First-principles data

Calculations on LiAgCuTaTe4 (P222) with vdW-DF-cx yield an average volume per atom of 29.8 Å³/atom. With SOGGA11, we obtain for a neutral Cl vacancy (site 2 of 2) in Cs2TaOCl5 (I4mm) (36-atom cell) (remark: doubtful: the moment doesn't fit the electron count, so bands are partly filled on this k-mesh) a net μ_spin per cell of 0.500 Bohr magnetons and a largest single-site spin moment (m_max) of 0.367 Bohr magnetons.